Calculated properties

crystal; system; theory; remark; result
polar Pca2₁ phase of Hf0.5Zr0.5O2 with 12.5 cat.% Ga and 12.5 cat.% Nb; stress-free, one quasi-random Hf12Zr12Ga4Nb4O64 cell, single domain, axis 1 the long one and 3 along the polarization as counted from fluorite; DFT-PBEsol; "not checked against measurements; uncertain, as one strain is very soft"; "31 component of the piezoelectric strain tensor d -11.6 pm/V; 32 component of the piezoelectric strain tensor d -3.0 pm/V; 15 component of the piezoelectric strain tensor d -9.0 pm/V; 24 component of the piezoelectric strain tensor d 13.9 pm/V"
La–Ti co-doped polar o-phase ZrO2 (Pca2_1) with La on 12.5% and Ti on 6.25% of cation sites, compensated by vacancies on 3.12% of O sites; stress-free, one quasi-random Zr26La4Ti2O62 cell, single domain, axis 1 the long one and 3 along the polarization as counted from fluorite; DFT (r2SCAN); "not checked against measurements; the polar phase is strongly distorted"; "31 component of the piezoelectric strain tensor d 8.4 pm/V; 32 component of the piezoelectric strain tensor d -6.3 pm/V; 15 component of the piezoelectric strain tensor d 10.8 pm/V; 24 component of the piezoelectric strain tensor d 49.0 pm/V"
polar orthorhombic (Pca21) ZrO2 with La on 6.25% of the cation sites, Y on 6.25% of the cation sites and compensating vacancies on 3.12% of the O sites; stress-free, one quasi-random Zr28La2Y2O62 cell, single domain, axis 1 the long one and 3 along the polarization as counted from fluorite; r2SCAN+rVV10; "not checked against measurements; the polar phase is strongly distorted"; "31 component of the piezoelectric strain tensor d 13.0 pm/V; 32 component of the piezoelectric strain tensor d -8.4 pm/V; 15 component of the piezoelectric strain tensor d 5.7 pm/V; 24 component of the piezoelectric strain tensor d 25.1 pm/V"
Y–Ce co-doped polar o-phase Hf0.5Zr0.5O2 (Pca2_1) with Y on 12.5% and Ce on 6.25% of cation sites, compensated by vacancies on 3.12% of O sites; stress-free, one quasi-random Hf13Zr13Y4Ce2O62 cell, single domain, axis 1 the long one and 3 along the polarization as counted from fluorite; hybrid DFT (HSE06); "not checked against measurements; the polar phase is strongly distorted; a more distorted form of the stress-free polar phase is lower"; "31 component of the piezoelectric strain tensor d 1.6 pm/V; 32 component of the piezoelectric strain tensor d -1.2 pm/V; 15 component of the piezoelectric strain tensor d 2.4 pm/V; 24 component of the piezoelectric strain tensor d 11.6 pm/V"
polar orthorhombic (Pca21) ZrO2 with Mo on 12.5% of the cation sites and compensating vacancies on 6.25% of the cation sites; stress-free, one quasi-random Zr26Mo4O64 cell, single domain, axis 1 the long one and 3 along the polarization as counted from fluorite; hybrid DFT (HSE06); "not checked against measurements; the polar phase is strongly distorted; uncertain, as one strain is very soft"; "31 component of the piezoelectric strain tensor d -5.1 pm/V; 32 component of the piezoelectric strain tensor d -4.4 pm/V; 15 component of the piezoelectric strain tensor d -9.8 pm/V; 24 component of the piezoelectric strain tensor d 10.2 pm/V"
Gd–Si co-doped polar o-phase ZrO2 (Pca2_1) with Gd on 12.5% and Si on 6.25% of cation sites, compensated by vacancies on 3.12% of O sites; stress-free, one quasi-random Zr26Gd4Si2O62 cell, single domain, axis 1 the long one and 3 along the polarization as counted from fluorite; DFT (LDA); "not checked against measurements; the polar phase is strongly distorted"; "31 component of the piezoelectric strain tensor d 4.1 pm/V; 32 component of the piezoelectric strain tensor d -1.7 pm/V; 15 component of the piezoelectric strain tensor d 4.9 pm/V; 24 component of the piezoelectric strain tensor d 13.0 pm/V"
Pca2₁ ZrO2 with 12.5% Y on cation sites and compensating vacancies on 3.12% of O sites, dopants filling adjacent cation planes perpendicular to the b axis in turn; stress-free, Zr28Y4O62 cell, single domain, axis 1 the long one and 3 along the polarization as counted from fluorite; r2SCAN+rVV10; "not checked against measurements; the polar phase is strongly distorted"; "31 component of the piezoelectric strain tensor d 1.2 pm/V; 32 component of the piezoelectric strain tensor d -2.9 pm/V; 15 component of the piezoelectric strain tensor d 1.3 pm/V; 24 component of the piezoelectric strain tensor d 13.3 pm/V"
Gd–Ge co-doped polar o-phase ZrO2 (Pca2_1) with Gd on 12.5% and Ge on 6.25% of cation sites, compensated by vacancies on 3.12% of O sites; stress-free, one quasi-random Zr26Gd4Ge2O62 cell, single domain, axis 1 the long one and 3 along the polarization as counted from fluorite; DFT (LDA); "not checked against measurements; the polar phase is strongly distorted"; "31 component of the piezoelectric strain tensor d 4.1 pm/V; 32 component of the piezoelectric strain tensor d -1.9 pm/V; 15 component of the piezoelectric strain tensor d 3.7 pm/V; 24 component of the piezoelectric strain tensor d 12.6 pm/V"
Sr/Ge co-substituted wurtzite GaN with cation-site fractions of 16.7% Sr and 16.7% Ge; stress-free, one quasi-random Ga32Sr8Ge8N48 cell, single domain; r2SCAN+rVV10; "this method missed its lab check; linear only in small strains"; "31 component of the piezoelectric strain tensor d -1.0 pm/V; 15 component of the piezoelectric strain tensor d -4.8 pm/V"
polar Pca2₁ ZrO2 containing Lu on 18.8% of cation sites together with compensating O-site vacancies on 4.69% of O sites; stress-free, one quasi-random Zr26Lu6O61 cell, single domain, axis 1 the long one and 3 along the polarization as counted from fluorite; DFT (LDA); "not checked against measurements; the polar phase is strongly distorted"; "31 component of the piezoelectric strain tensor d 4.1 pm/V; 32 component of the piezoelectric strain tensor d -2.6 pm/V; 15 component of the piezoelectric strain tensor d 4.4 pm/V; 24 component of the piezoelectric strain tensor d 9.6 pm/V"
Zn/Hf co-substituted wurtzite Al0.67Sc0.33N with cation-site fractions of 8.33% Zn and 8.33% Hf; stress-free, one quasi-random Al24Sc16Hf4Zn4N48 cell, single domain; hybrid DFT (HSE06); "the same calculation in r2SCAN+rVV10 missed its lab check; uncertain, as one strain is very soft"; "31 component of the piezoelectric strain tensor d -15.9 pm/V; 15 component of the piezoelectric strain tensor d -2.0 pm/V"
wurtzite GaN with Ca on 33.3% of the cation sites and Nb on 16.7% of the cation sites; stress-free, one quasi-random Ga24Ca16Nb8N48 cell, single domain; DFT (LDA); "the same calculation in r2SCAN+rVV10 missed its lab check; uncertain, as one strain is very soft"; "31 component of the piezoelectric strain tensor d -10.8 pm/V; 15 component of the piezoelectric strain tensor d -7.7 pm/V"
polar Pca2₁ ZrO2 containing Tm on 12.5% of cation sites together with compensating O-site vacancies on 3.12% of O sites; stress-free, one quasi-random Zr28Tm4O62 cell, single domain, axis 1 the long one and 3 along the polarization as counted from fluorite; DFT (r2SCAN); "not checked against measurements; the polar phase is strongly distorted"; "31 component of the piezoelectric strain tensor d 0.7 pm/V; 32 component of the piezoelectric strain tensor d -1.9 pm/V; 15 component of the piezoelectric strain tensor d 5.3 pm/V; 24 component of the piezoelectric strain tensor d 20.3 pm/V"
wurtzite GaN with Sb on 33.3% of the cation sites; stress-free, one quasi-random Ga32Sb16N48 cell, single domain; r2SCAN+rVV10; this method missed its lab check; "31 component of the piezoelectric strain tensor d 1.1 pm/V; 15 component of the piezoelectric strain tensor d -1.1 pm/V"
wurtzite ZnS with 16.7% Ca on the cation sublattice; stress-free, one quasi-random Zn40Ca8S48 cell, single domain; DFT-PBEsol; "not checked against measurements; uncertain, as one strain is very soft"; "31 component of the piezoelectric strain tensor d -6.8 pm/V; 15 component of the piezoelectric strain tensor d -7.6 pm/V"
Pca2₁ ZrO2 with 12.5% La on cation sites and compensating vacancies on 3.12% of O sites, dopants filling adjacent cation planes perpendicular to the b axis in turn; stress-free, Zr28La4O62 cell, single domain, axis 1 the long one and 3 along the polarization as counted from fluorite; DFT (LDA); "not checked against measurements; linear only in small strains"; "31 component of the piezoelectric strain tensor d 15.2 pm/V; 32 component of the piezoelectric strain tensor d -10.6 pm/V; 15 component of the piezoelectric strain tensor d -8.7 pm/V; 24 component of the piezoelectric strain tensor d 8.6 pm/V"